We ran HSE06 hybrid DFT on SrGd11Cu3ThO24 [No. 1] and found that its density is 7.79 g/cm³ and its energy above competing phases is 66 meV/atom.

We ran r2SCAN meta-GGA on Ni48Si12CAs4 [No. 166] (without spin polarization) and found that its density is 8.37 g/cm³, its cohesive energy is 4.91 eV/atom and its states at Fermi level is 0.478 per eV per atom.

When HgZn2BeTe4 [P-4m2] is calculated with r²SCAN+rVV10, the density is 6.28 g/cm³, the energy above competing phases is 31 meV/atom and the cohesive energy is 2.64 eV/atom.

Measurements on GaS (P63/mmc) find a density of 3.86 g/cm³ (298 K). We ran r2SCAN meta-GGA on beta-gallium monosulfide [No. 194] and found that its density is 3.75 g/cm³, its energy above competing phases is -94 meV/atom and its cohesive energy is 3.67 eV/atom.